We ran GGA-PBEsol on wurtzite gallium(III) phosphide (P6<sub>3</sub>mc) (strained +1.12% in shear between [1-100] and [11-20]) and found that its directionally averaged hole effective mass (harmonic mean) is 0.263 m_e, its strain energy E<sub>s</sub> is 0.421 meV/atom and its shear stress is 0.599 GPa. Experimentally, unstrained GaP (phase not stated) has a hole mass of 0.6 m_e (4 K). When HfRhP (Pnma) (+3% biaxial strain in the (001) plane) is calculated with GGA-PBEsol (remark: doubtful), the density of states within about 0.4 eV of the Fermi energy is 0.249 states/eV per atom. When monoclinic Cu<sub>2</sub>SiS<sub>3</sub> (biaxially strained by +3% in the (001) plane, cell otherwise fixed) is calculated with PET-OMat-S+D3(BJ) (machine-learned potential), the strain energy E<sub>s</sub> is 19.04 meV/atom and the average of the two in-plane principal stresses (tension taken as positive) is 5.560 GPa. When tetragonal MgZnC (P4<sub>2</sub>/mmc) is calculated with mBJ, the calculated bandgap energy is 1.03 eV.